DFT results

tetragonal Co₃Zn₂ (space group P4₁2₁2)
functional: r2SCAN
maximum local magnetic moment: 1.84 μB
magnetisation μ0M: 0.97 T
magnitude of the spin polarization at the Fermi level: 27 %
FM stabilisation energy against the most favourable competing order: 123 meV per magnetic atom

monoclinic PdPt₃Al₂ (space group P2₁/m), spin-unpolarized
functional: PBE
density ρ: 13.88 g cm⁻³
cohesive energy Ec: 5.38 eV atom⁻¹
N(EF): 0.38 per eV per atom

orthorhombic ErWB₂ (space group Pnma)
functional: PBE
average volume per atom: 13.0 A^3/atom

tetragonal Ta₂Co₂In (space group P4/mbm)
functional: r2SCAN
density ρ: 12.89 g cm⁻³
decomposition energy (negative if stable): 67 meV per atom
cohesive energy Ec: 5.65 eV atom⁻¹
N(EF): 0.28 per eV per atom

orthorhombic CeGaSb₂ (space group C222₁)
functional: PBE
maximum local magnetic moment: 0.72 μB
magnetisation μ0M: 0.08 T
magnitude of the spin polarization at the Fermi level: 87 %
FM stabilisation energy against the most favourable competing order: 0.0 meV per magnetic atom

RaPbSe2 (space group R-3m)
functional: r²SCANh
calculated Eg^dir: 2.37 eV
density ρ: 7.11 g cm⁻³
decomposition energy (negative if stable): 37 meV per atom

tetragonal Tl₂BaTe₄ (space group P4/nbm)
functional: r2SCAN
density ρ: 6.38 g cm⁻³
decomposition energy (negative if stable): 55 meV per atom
cohesive energy Ec: 2.90 eV atom⁻¹
N(EF): 0.01 per eV per atom

monoclinic RbRu₂O₅(OH) (space group Cm)
functional: r²SCAN+rVV10
maximum altermagnetic spin splitting: 0.30 eV
avg. altermagnetic splitting ΔE_avg: 0.081 eV
energy of the lowest non-altermagnetic order relative to the lowest altermagnetic order: 0.0 meV per magnetic atom